Computed values

A 2D form of O2PbSn (P4/nmm, #129) (2 layers) was studied in rev-vdW-DF2, where its mean distance to the nearest neighbour equals 2.279 Å, its height between the outermost atoms equals 7.607 Å and its mean spacing of the layers equals 5.266 Å.